Calculated properties

At the LAK on r2SCAN geometries level, Zr-doped GaAs (F-43m, 3.4×10²⁰ cm⁻³, 1.56% of Ga sites substituted) (periodic array of neutral dopants, at the undoped r2SCAN lattice, no spin-orbit coupling) (remark: not checked against measurements) shows a theoretical Zr d in-gap level position (majority spin, mean) relative to the valence band maximum of 1.27 eV, a theoretical E_min(Zr d, majority spin, gap) − E_VBM of 1.16 eV, a theoretical E_top of the majority-spin Zr d gap level − E_VBM of 1.34 eV, a majority-spin in-gap Zr d level occupation of 50 % and a share on Zr of the majority-spin Zr d level in the gap of 70 %.